| Crystal | Symmetry | Case | Theory | Remark | Theoretical energy band gap [eV] | expt. |
|---|---|---|---|---|---|---|
| WIr5Al4 | P4/mmm | - | r2SCAN+D3(BJ)-ATM | - | 0.0 | - |
| monoclinic TaTe$_2$Br$_2$(010) | C2/m | 12.5 Å thick | DFT-HSE06 | - | 0.0 | - |
| BaCeN2 | P63/mmc | - | DFT-r2SCAN | - | 0.9 | - |
| tetragonal ordered GaP$_{0.5}$Sb$_{0.5}$(110) | I$\bar{4}$2d | 8.2 Å thick | DFT-PBEsol | - | 0.8 | - |
| BaSr2Al2SnO9 | P-3m1 | - | vdW-DF | - | 0.0 | - |
| Mg5Y | P4/mmm | (101) surface, 16.7 Å film | DFT (LDA) | - | 0.0 | - |
| tetragonal TaVO$_5$ | P4/n | - | DFT-HSE06 | - | 3.3 | - |
| Ca4ZrPd5 | P4/mmm | - | DFT-HSE06 | - | 0.0 | - |
| tetragonal InAl$_2$P$_2$As | I$\bar{4}$m2 | - | HISS | - | 2.5 | - |
| Ti$_2$Ge | - | (10$\bar{1}$0)-cut slab, about 12 Å thick, with nickel in place of the outermost titanium | DFT-HSE06 | - | 0.0 | - |
| orthorhombic Hf$_2$TiN(010) | Immm | 8.1 Å thick | DFT-HSE06 | - | 0.0 | - |
| orthorhombic TiRu$_6$Si$_5$(010) | Cmmm | 18.7 Å thick | DFT-HSE06 | - | 0.0 | - |
| orthorhombic Hf$_3$Co | Cmcm | - | DFT-HSE06 | - | 0.0 | - |
| triclinic Mg$_4$Zn$_4$Te$_3$Se$_5$ | P1 | - | DFT-r2SCAN | - | 2.2 | - |
| Ba3Sr | Cmcm | (001) surface, 13.7 Å film | vdW-DF-cx | - | 0.0 | - |
| tetragonal Mg$_2$Sc$_2$Co(110) | I4/mmm | 8.8 Å thick | DFT-r2SCAN | - | 0.0 | - |
| Sn3Ge4C | P3m1 | (11-20) surface, 10.1 Å film | HISS | - | 0.0 | - |
| tetragonal VCo$_4$Al$_5$ | P4/mmm | - | DFT-r2SCAN | - | 0.0 | - |
| MgCd2HgTe4 | R3m | (11-20) surface, 4.6 Å film | HISS | - | 2.9 | - |
| trigonal LuAgTe$_2$(11$\bar{2}$0) | P$\bar{3}$m1 | 10.6 Å thick | HLE17 | doubtful: the run may have ended in a false, metastable or unconverged electronic or spin state | 1.7 | - |
| hexagonal La$_3$Rh$_2$AgIn$_3$(10$\bar{1}$0) | P$\bar{6}$2m | 6.5 Å thick | DFT-HSE06 | - | 0.0 | - |
| tetragonal Ag$_2$HgSiS$_4$ | I$\bar{4}$2m | - | r2SCANh | - | 1.5 | - |
| orthorhombic ordered CdS$_{0.6}$Se$_{0.4}$(100) | Immm | 7.7 Å thick | DFT (LDA) | doubtful: the gap is so narrow that the bands may be crossed or inverted | 0.1 | - |
| monoclinic CaBi$_2$O$_4$ | C2/m | - | GW (G₀W₀@r2SCAN) | - | 2.9 | - |
| trigonal Ti$_2$Ni$_3$Cu | P$\bar{3}$m1 | - | DFT-HSE06 | - | 0.0 | - |
| rhombohedral LaYAsSb(11$\bar{2}$0) | R3m | 10.8 Å thick | vdW-DF-cx | - | 0.0 | - |
| rhombohedral MgTe | R$\bar{3}$m | atomically thin sheet, 1L | HSEsol | - | 3.7 | bulk MgTe (phase not stated): band gap = 3.49 eV |
| rhombohedral KRbSn$_2$O$_3$ | R$\bar{3}$m | - | r2SCAN0 | - | 2.6 | - |
| orthorhombic NbCoTe$_2$ | Cmce | atomically thin sheet, 2 monolayers | HSE06+D3(BJ) | - | 0.0 | - |
| TaMoFe$_4$ | - | (10$\bar{1}$0)-cut slab, ~8 Å thick | DFT-r2SCAN | doubtful | 0.0 | - |
| Nb5Ga3 | I4/mcm | (101) surface, 6.8 Å film | DFT-PBEsol | - | 0.0 | bulk Nb5Ga3 (tetragonal, I4/mcm): band gap = 0 eV (a metal, no gap) |
| orthorhombic LaRuIn$_4$(001) | Pmma | 22.2 Å thick | DFT-HSE06 | - | 0.0 | - |